When Au diffusion in the fcc Rh matrix, away from grain boundaries is calculated with PBEsol (remark: the same calculation in r2SCAN missed its lab check), the energy penalty for substitutional occupancy by Au relative to its most stable state there is 0.00 eV and the energy of the Au_Rh–V_Rh pair relative to the most stable Au state there is 1.79 eV.